Calculated properties

Task: estimate the EAM (force field) result for AlNiCoFe [P4mm, no. 99] (+4.5% [100]/[001] shear strain).
Answer: E_strained − E_unstrained 6.890 meV atom⁻¹ and τ 3.961 GPa